r2SCAN meta-GGA run on ThGeTe (I4/mmm) finished: formation energy = -1.13 eV per atom